Simulation summary

compound	space group	theory	n(589 nm) at 36° from c	refractive index along the b axis at 589 nm	real part of the refractive index at 589 nm with the electric field 51° off the a axis
Cs3 Ga1 O3	C2/m, monoclinic	r2SCAN shifted to the HSE06 gap	1.82	1.84	1.86